compound; symmetry; functional; remark; formation energy [eV/atom]
BeHgPbSe4; I-4; r2SCAN+D3(BJ); doubtful: it includes the strain energy of another functional's geometry; -0.4